Calculated properties

α-cristobalite SiO2(101) with 2.4 OSiMe3 and 2.4 OH per nm², reaction O-H* + WF6 → O-WF5* + HF (first ligand exchange), 1.63 nm² cell; r2SCAN+rVV10 (remark: not checked against measurements); E_ads before reaction (negative = bound) -0.37 eV; reaction energy from separated reactants to separated products 0.12 eV; net energy change from isolated reactants to isolated products at the most favorable site examined 0.04 eV; pre-desorption reaction energy E_rxn (vs. separated reactants) -0.37 eV; gaseous product desorption energy 0.49 eV